DFT results

Formula & Space group & System & Theory & Mean distance to the nearest neighbour [Å] & Mean distance from the Cu site to its 12 nearest neighbours [Å] \\
\hline
CuAg & #59 & lattice fixed to that of AuAg & PBEsol & 2.769 & 2.866 \\